r2SCAN predicts that the N PKA in N4 Si3 (β-Si3N4 structure, on a threefold axis, bonded to 3 Si, 182-atom cell at 0 K, kicked along [-0.96 1 -0.04 0.97], 15° from pointing at a bonded neighbour, on a line that passes 0.5 Å from the Si atom 1.7 Å ahead, one trajectory after a recoil of 42.8 eV) (remark: not checked against measurements) has a stored energy of the relaxed damage of 9.07 eV.
r2SCAN predicts that a free-standing 5.05 nm thick (110) film of RhAl (space group Pm-3m) (24 atomic layers, 300 K, current along [001]) (remark: not checked against measurements) has a ballistic conductance per unit width at E − E_F = -0.2 eV of 27.0 G₀/nm, a ballistic conductance per unit width at E − E_F = -0.1 eV of 29.0 G₀/nm, a ballistic conductance per unit width at E − E_F = +0.1 eV of 33.2 G₀/nm and a ballistic conductance per unit width at E − E_F = +0.2 eV of 38.3 G₀/nm.
rev-vdW-DF2 on r2SCAN+rVV10 geometries gives one N2 molecule in InGaZnO4 in non-crystalline form (at one cell's lowest site, centred 2.06 Å from the nearest atom of the undisturbed glass, closest contact N to Zn 2.29 Å) (remark: not checked against measurements; a learned potential made the glass; bonds of the glass change) an insertion energy (from the gas phase, negative when bound) of 1.79 eV.
r2SCAN on HSE06 geometries predicts that a beryllium–silicon defect pair (Be_{Al}–Si_{Al}) in 2H-AlN (charge +1, spin 1/2, about Cs symmetry, nucleus: Be with 3 N at 1.70 to 1.78 Å, part of the defect, 2.59 Å from the atom with the most spin) has a ⁹Be isotropic hyperfine interaction constant a of 2.11 MHz, a ⁹Be dipolar HFC constant A_dip (A∥ = A_iso + 2A_dip) of -0.55 MHz, a C_Q(⁹Be) of 1.95 MHz and an atomic spin population (Voronoi partitioning) of 0.007 electrons.
binary-encounter-Bethe (BEB) theory on G0W0 levels//ωB97X-D3(BJ) gives gaseous Sn(NEtMe)3 (name: tris(ethylmethylamido)tin) (remark: not checked against measurements) an electron energy at the peak of the ionisation cross section of 70 eV.
RPBE//rev-vdW-DF2 gives dissociation of adsorbed C2H6 into C2H5* and H* on Al-terminated ZrAl3(110) (D0₂₃ structure) (remark: not checked against measurements) a reaction energy with each species adsorbed separately of 0.38 eV.
HSE06 gives a substitutional mercury impurity at the titanium site (Hg_{Ti}) in rutile (TiO2) (net spin 0 μB at charge 0 and 1 μB at charge -1, in a metastable form at charge -1) (remark: one charge is never the lowest (negative U); depends on the cell's size) a trap level E_t − E_v (0/−1) of 3.17 eV and a trap depth E_c − E_t (0/−1) of 0.25 eV.
PBEsol on HSE06 geometries gives an aluminum–tungsten defect pair (Al_{Zr}–W_{Hf}) in ordered Hf0.5Zr0.5O2 (space group Pc) (polar orthorhombic phase, Hf and Zr in alternate (001) planes, charge -3, spin 1, about C1 symmetry) a total spin population on the Al atoms of 0.01 electrons, a total spin population on the Hf atoms of 0.08 electrons, a total spin population on the O atoms of 0.49 electrons, a total spin population on the W atoms of 1.38 electrons and a total spin population on the Zr atoms of 0.04 electrons.
HISS gives an interfacial In dangling bond backed by two P and one O, with Cl added, in HfO2 on In-terminated InP(001) (1.0 Å into the InP from interface 2, the lower cation-terminated (001) face of InP against HfO2) (remark: one site in one model; shallow levels aren't counted; a lower structure may be missing; the passivant also bonds to other atoms) a charge state with minimum formation energy at the InP VBM of 2 e and a q (E_F at InP CBM) of 0.00 e.
r2SCAN molecular dynamics predicts that the recoil ejection of O from the surface of amorphous HfO2 with fluorine, reconstructed (kick along the outward normal to the O atom, which has 2 O-Hf bonds to the surface and lies 2.49 Å below the highest atom, 1.19 nm² cell at 0 K, one trajectory after a recoil of 13.32 eV) (remark: a learned potential made the glass) has a potential energy gained by the system at time 4.33 fs of 1.49 eV, a potential energy gained by the system at time 9.06 fs of 3.97 eV, a potential energy gained by the system at time 13.57 fs of 6.36 eV, a potential energy gained by the system at time 20.06 fs of 8.33 eV, a potential energy gained by the system at time 27.84 fs of 9.36 eV and a potential energy gained by the system at time 35.35 fs of 9.82 eV.
r2SCAN predicts that an O atom (bonded to 1 In and 3 Zn; to 1 In and 2 Zn without the defect; 3.36 Å from the defect) at an O vacancy with one H 3.6 Å away (charge -1; as H on metal; the missing O was bonded to 1 In and 3 Zn; the metals nearest to the vacant site are In at 2.0 Å, Zn at 2.1 Å, In at 2.4 Å, In at 2.6 Å and Zn at 3.1 Å) in amorphous In-Zn oxide (In:Zn = 1:1) (remark: not checked against measurements; a learned potential made the glass; it may ionize in a larger cell; metals trap two of the electrons, and in HSE06 such forms are almost never as stable as charge +1; without the cell's charged background, about 0.2 eV higher per unit of positive charge; with the core hole its sign may differ) has an initial-state O 1s core-level binding energy shift relative to the O average in the defect-free film of -0.62 eV and an initial-state chemical shift of the O 1s XPS binding energy from the same atom's defect-free value of -0.26 eV.
PBE0-D3(BJ)//ωB97X-D3(BJ) gives gaseous AlMe2(iPr-amd) (name: (N,N'-diisopropylacetamidinato)dimethylaluminium) (remark: not checked against measurements) a vertical IP of 7.63 eV and an adiabatic IE of 7.35 eV.